Calculated properties

Crystal & Symmetry & Case & Functional & Result \\
\hline
GaGeKO$_{4}$ & P31c, No. 159 & - & r2SCAN meta-GGA & Ge 4s PDOS per atom integrated over occupied states 0.5; DOS-weighted average of E − E$_{VBM}$ over occupied Ge 4s states -6.69 eV; Ge 4p PDOS per atom integrated over occupied states 1.0; DOS-weighted average of E − E$_{VBM}$ over occupied Ge 4p states -3.42 eV; O 2p PDOS per atom integrated over occupied states 5.0; DOS-weighted average of E − E$_{VBM}$ over occupied O 2p states -1.71 eV \\
intermetallic LaCu$_{2}$AlSn & P4/nmm, No. 129 & Mössbauer hyperfine parameters of 119Sn & r2SCAN meta-GGA & tin isomer shift referenced to SnO$_{2}$ or CaSnO$_{3}$ 1.77 mm/s; quadrupolar splitting for Sn -0.49 mm/s; EFG tensor eigenvalue V$_{zz}$ for Sn 5.96 ×10²¹ V/m²; quadrupole asymmetry parameter for tin 0.00 \\
sodium strontium protactinium oxide Na$_{3}$Sr$_{2}$PaO$_{6}$ & C2/m, No. 12 & - & r2SCAN meta-GGA & splitting of the top two valence bands 0.00 eV \\
intermetallic Ca$_{3}$LaPd$_{8}$ & R3m, No. 160 & - & r2SCAN meta-GGA & average atomic basin volume of calcium from Bader analysis 13.6 Å^3; average atomic basin volume of lanthanum from Bader analysis 21.3 Å^3; average atomic basin volume of palladium from Bader analysis 20.9 Å^3 \\
chromium nickel silicide CrNi$_{14}$Si & P4/mmm, No. 123 & - & r2SCAN meta-GGA & EFG tensor eigenvalue V$_{zz}$ for Cr -0.44 ×10²¹ V/m²; quadrupole asymmetry parameter for chromium 0.00; modulus of the chromium nuclear quadrupole coupling e²Qq/h 1.61 MHz; highest NQR transition frequency for Cr 0.806 MHz; EFG tensor eigenvalue V$_{zz}$ for Si -0.21 ×10²¹ V/m²; quadrupole asymmetry parameter for silicon 0.00 \\
radium iron oxide Ra$_{2}$Fe$_{2}$O$_{5}$ & P4/mmm, No. 123 & - & HSE06 hybrid DFT & theoretical smallest direct band-gap energy E$_{g}$,dir 2.46 eV; theoretical band gap including spin-orbit coupling 2.42 eV \\
intermetallic Fe$_{2}$Co$_{3}$Ni$_{4}$ & C2/m, No. 12 & - & r2SCAN meta-GGA & bare plasma frequency ω$_{pl}$ 5.97 eV; √⟨v_F²⟩ 4.95 ×10⁵ m/s; product of resistivity and mean free path 10.3 ×10⁻¹⁶ Ω m²; plasma frequency along the direction where it is lowest 5.85 eV; maximum plasma frequency 6.10 eV; ρ × λ (best axis) 9.30 ×10⁻¹⁶ Ω m² \\
CrS$_{8}$Sb$_{3}$Tl$_{3}$ & R$\bar{3}$m, No. 166 & - & r²SCAN+rVV10 & magnetic moment 0.1 Bohr magnetons per atom \\
C$_{6}$H$_{8}$FeN$_{8}$O$_{2}$S$_{2}$ & C2/c, No. 15 & - & r²SCAN+rVV10 & N 2p PDOS per atom integrated over occupied states 2.9; DOS-weighted average of E − E$_{VBM}$ over occupied N 2p states -6.15 eV; H 1s PDOS per atom integrated over occupied states 0.4; DOS-weighted average of E − E$_{VBM}$ over occupied H 1s states -9.51 eV; S 3p PDOS per atom integrated over occupied states 4.4; DOS-weighted average of E − E$_{VBM}$ over occupied S 3p states -3.61 eV \\
intermetallic Zr$_{3}$Rh & Cmcm, No. 63 & - & r2SCAN meta-GGA & bare plasma frequency ω$_{pl}$ 3.10 eV; √⟨v_F²⟩ 2.79 ×10⁵ m/s; product of resistivity and mean free path 16.1 ×10⁻¹⁶ Ω m²; plasma frequency along the direction where it is lowest 2.68 eV; maximum plasma frequency 3.59 eV; ρ × λ (best axis) 13.6 ×10⁻¹⁶ Ω m² \\
intermetallic Ba$_{6}$Ir$_{2}$Ag & P$\bar{3}$1m, No. 162 & - & r2SCAN meta-GGA & EFG tensor eigenvalue V$_{zz}$ for Ba 5.50 ×10²¹ V/m²; quadrupole asymmetry parameter for barium 0.78; modulus of the barium nuclear quadrupole coupling e²Qq/h 31.4 MHz; highest NQR transition frequency for Ba 17.2 MHz; EFG tensor eigenvalue V$_{zz}$ for Ag -1.77 ×10²¹ V/m²; quadrupole asymmetry parameter for silver 0.00 \\
tantalum vanadium carbide Ta$_{2}$V$_{2}$C$_{3}$ & C2/m, No. 12 & - & r2SCAN meta-GGA & EFG tensor eigenvalue V$_{zz}$ for Ta 16.3 ×10²¹ V/m²; quadrupole asymmetry parameter for tantalum 0.17; modulus of the tantalum nuclear quadrupole coupling e²Qq/h 1248 MHz; highest NQR transition frequency for Ta 267 MHz; EFG tensor eigenvalue V$_{zz}$ for V -6.19 ×10²¹ V/m²; quadrupole asymmetry parameter for vanadium 0.28 \\
LaPt2GaSi & P4/nmm & - & r2SCAN meta-GGA & bare intraband plasma frequency ħω_p 4.33 eV; minimum unscreened ħω_p over polarizations 2.04 eV; lowest plasmon energy 14.78 eV; negative of the ratio of the real to the imaginary part of the permittivity at 633 nm 0.22; absorptance averaged over the solar spectrum in the opaque limit 41 %; T$_{vis}$ of a 10 nm film 35 % \\
niobium technetium sulfide NbTcS$_{4}$ & Pm, No. 6 & - & r2SCAN meta-GGA & band gap E$_{g}$ neglecting spin-orbit coupling (r2SCAN) 0.45 eV \\
Ra2PtH4 & I4/mmm & - & r2SCAN meta-GGA & effective mass of electrons 0.56 mₑ \\
Pt5Ag6 & C2/m & - & r2SCAN meta-GGA & real permittivity ε′ at 633 nm -8.6; imaginary permittivity ε″ at 633 nm 19 \\